Computed values

Compound  Symmetry  Functional  Result
rhombohedral V2MoCr  R-3m  r²SCAN  λ_dip (reflectance) 710 nm; reflectivity at the bottom of the spectral dip 57 %
tetragonal Tl2NiF4  I4/mmm  r²SCAN+U  abs(m_spin) on Ni (SOC) 1.73 Bohr magnetons